Cs2ThSnTe4 (P2/m) / r²SCAN+rVV10 / volume 41.2 Å³/atom
MnCo$_{5}$ (C2/m) / r²SCAN / volume 11.4 Å³/atom